Calculated properties

We ran MACE-MPA-0 (machine-learned potential) on the Te_{Hf}^{×} defect in HfTe2 [P-3m1] (27-atom supercell, Hf-rich conditions) (remark: doubtful: it includes the strain energy of another functional's geometry) and found that its E_f is 4.36 eV. We ran revTPSS on a neutral Se interstitial in Bi2O2Se [I4/mmm] (25-atom cell, from the pure elements) (remark: doubtful: it includes the strain energy of another functional's geometry) and found that its E_f is 2.77 eV. We ran PBEsol on the H_{i}^{×} defect in Sn9Si3O16 [C222] (supercell size: 28 atoms, reference: pure elements) and found that its E_f is 1.14 eV. We ran PBE on a neutral Cu interstitial in MgPbSeTe [R3m] (28-atom cell, from the pure elements) (remark: doubtful) and found that its E_f is 1.22 eV. When a neutral Li interstitial in Ga3AlAs4 [Pm] (32-atom cell, from the pure elements) is calculated with PBE, the E_f is 0.19 eV. When the V_{W}^{×} defect (site 1 of 4) in W4SeTe7 [Pm] (supercell size: 24 atoms, reference: pure elements) is calculated with rVV10, the E_f is 2.11 eV. When a neutral Si vacancy in alpha-cristobalite SiO2 [P41212] (24-atom cell, O-rich) is calculated with PBEsol, the E_f is 7.39 eV. When the Nb_{W}^{×} defect (next to 8 W) in NbW3 [P4/mmm] (32-atom supercell, Nb-rich conditions) is calculated with r²SCAN, the E_f is -0.08 eV. We ran PBE on the V_{Ge}^{×} defect (site 5 of 8) in Sn3Si5Ge8 [P1] (supercell size: 32 atoms, reference: pure elements) (remark: doubtful) and found that its E_f is 2.22 eV. We ran r2SCAN+rVV10 on the V_{Ti}^{×} defect in HfTi2Si3C6 [P31m] (supercell size: 36 atoms, reference: pure elements) (remark: doubtful: it includes the strain energy of another functional's geometry) and found that its E_f is 7.95 eV. When the Al_{i}^{×} defect in Al2GaP3 [P3m1] (supercell size: 24 atoms, reference: pure elements) is calculated with PBEsol+D3(BJ) (remark: doubtful: it includes the strain energy of another functional's geometry), the E_f is 2.95 eV. We ran revTPSS on the N_{i}^{×} defect in YB6 [Pm-3m] (28-atom supercell, Y-rich conditions) (remark: doubtful: it includes the strain energy of another functional's geometry) and found that its E_f is 1.45 eV. We ran PBEsol on a neutral Ni vacancy in NiB [Cmcm] (24-atom cell, B-rich) and found that its E_f is 1.34 eV. We ran PBEsol on the V_{Pd}^{×} defect (4-fold site) in Pd6GeSi2 [P31m] (supercell size: 27 atoms, reference: pure elements) and found that its E_f is 1.43 eV. We ran r²SCAN on the Mg_{i}^{×} defect in Mg2SSe [R-3m] (supercell size: 28 atoms, reference: pure elements) (remark: doubtful: it includes the strain energy of another functional's geometry) and found that its E_f is 4.48 eV. When the H_{i}^{×} defect in Sn [Fm-3m] (supercell size: 27 atoms, reference: pure elements) is calculated with PBE (remark: doubtful), the E_f is 0.77 eV. We ran SevenNet-0 (machine-learned potential) on the Ti_{Si}^{×} defect (site 2 of 2) in TiSiC2 [P3m1] ((0001) biaxial strain ε = -1.5% (indexed on the ordered crystal's axes), 32 atoms per cell, elemental reference states) and found that its E_f is 0.27 eV. When a neutral In vacancy in InAlO3 [R32] (40-atom cell, from the pure elements) is calculated with SevenNet-0 (machine-learned potential), the E_f is 6.58 eV. When a neutral C interstitial in Ge7C [P-43m] (32-atom cell, C-rich) is calculated with PBE+D3(BJ) (remark: doubtful: it includes the strain energy of another functional's geometry), the E_f is 2.13 eV. We ran PET-MAD-S 1.6 (machine-learned potential) on the V_{C}^{×} defect (site 1 of 2) in W2C [P-31m] (27-atom supercell, C-rich conditions) and found that its E_f is 0.95 eV. We ran PBEsol on the V_{Si}^{×} defect in CoNiSi4 [P4/mmm] (supercell size: 24 atoms, reference: pure elements) and found that its E_f is 2.43 eV. We ran PET-OMat-S (machine-learned potential) on the V_{W}^{×} defect in a sheet of WSSe (supercell size: 36 atoms, reference: pure elements) and found that its E_f is 4.80 eV. When the V_{Be}^{×} defect (site 3 of 5) in Be5CdO6 [Cm] (supercell size: 36 atoms, reference: pure elements) is calculated with PBEsol (remark: doubtful: it includes the strain energy of another functional's geometry), the E_f is 7.86 eV. We ran LDA on the V_{Li}^{×} defect (site 3 of 4) in NaLiS2 [P3m1] (supercell size: 48 atoms, reference: pure elements) (remark: doubtful: it includes the strain energy of another functional's geometry) and found that its E_f is 2.47 eV.